DFT results

L10 iron platinum(101) surface, t_film = 17.5 Å; PBEsol; average distance from each atom to its closest neighbor 2.631 angstrom; z_max − z_min of the slab's atomic positions 15.20 angstrom; shortest interatomic distance 2.607 angstrom
InGaAlAs₃(112̄0) surface (space group P3m1), t_film = 4.1 Å; revPBE; E_surf 0.38 J m⁻²